SiH(NH₂) insertion into H₃Si-PH₂ | OrbMol (a learned potential, on PBE0 structures) | entrance-channel well depth 9.49 kJ mol⁻¹ | activation barrier for insertion 67.16 kJ mol⁻¹ | ΔE_rxn -142.26 kJ mol⁻¹
C(OH)₂ insertion into H₃Ge-PH₂ | OrbMol (a learned potential, on PBE0 structures) | entrance-channel well depth 19.58 kJ mol⁻¹ | activation barrier for insertion 100.19 kJ mol⁻¹ | ΔE_rxn -91.61 kJ mol⁻¹
CCl₂ insertion into H₃Si-NH₂ | OrbMol (a learned potential, on PBE0 structures) | entrance-channel well depth 43.19 kJ mol⁻¹ | ΔE_rxn -220.10 kJ mol⁻¹
AlCl insertion into H₃Si-OSiH₃ | ωB97M-V (PySCF, def2-TZVPD) | entrance-channel well depth 16.14 kJ mol⁻¹ | activation barrier for insertion 54.46 kJ mol⁻¹ | ΔE_rxn -109.64 kJ mol⁻¹
SiH(NH₂) insertion into H₃CH₂Si-Cl | MP2 (Psi4) | entrance-channel well depth 10.77 kJ mol⁻¹ | activation barrier for insertion 31.58 kJ mol⁻¹ | ΔE_rxn -161.66 kJ mol⁻¹
GeHF insertion into H₃Si-NH₂ | MP2 (PySCF) | entrance-channel well depth 74.36 kJ mol⁻¹ | activation barrier for insertion 37.63 kJ mol⁻¹ | ΔE_rxn -85.43 kJ mol⁻¹
SiCl(CH₃) insertion into H₃CH₂Si-F | OrbMol (a learned potential, on PBE0 structures) | entrance-channel well depth 25.29 kJ mol⁻¹ | activation barrier for insertion 25.53 kJ mol⁻¹ | ΔE_rxn -177.13 kJ mol⁻¹
GaH insertion into H₃Si-SH | OrbMol (a learned potential, on PBE0 structures) | entrance-channel well depth -0.63 kJ mol⁻¹ | activation barrier for insertion 66.05 kJ mol⁻¹ | ΔE_rxn -110.40 kJ mol⁻¹
BF insertion into H₃Si-NH₂ | CCSD(T) at the basis limit | entrance-channel well depth 1.95 kJ mol⁻¹ | activation barrier for insertion 29.37 kJ mol⁻¹ | ΔE_rxn -253.77 kJ mol⁻¹
AlF insertion into H₃Sn-PH₂ | HSE06 (PySCF, basis: jun-cc-pV(Q+d)Z) | entrance-channel well depth 8.99 kJ mol⁻¹ | activation barrier for insertion 54.84 kJ mol⁻¹ | ΔE_rxn -106.81 kJ mol⁻¹
the insertion of GaF into H3Si-NH2 | OrbMol (a learned potential, on PBE0 structures) | entrance-channel well depth 27.92 kJ mol⁻¹ | activation barrier for insertion 149.10 kJ mol⁻¹ | ΔE_rxn 5.23 kJ mol⁻¹